Simulation summary

Crystal & System & Functional & Remark & Result \\
\hline
Ga-Zn-O in the amorphous phase (Ga:Zn at. ratio 2:1) & Ga atom (bonded to 4 O; 2.50 Å from the defect) at interstitial H (charge -1; as H on metal; nearest metals Zn at 1.7 Å, Zn at 1.7 Å, Ga at 2.5 Å, Ga at 3.1 Å and Ga at 3.3 Å) & LAK on r2SCAN geometries & such values missed their lab check; a learned potential made the glass; usually not the lowest form at this charge; includes a lasting rearrangement of the glass & ⁷¹Ga C_Q -12.6 MHz \\
HfF$_4$ (100) & reaction Hf(N2H4)* + N2H4(g) → Hf(N2H4)2* at a top Hf atom (originally bonded to 6 F), cell area 1.52 nm² & rev-vdW-DF2//r2SCAN+rVV10 & not checked against measurements & energy change on ligand uptake -1.24 eV \\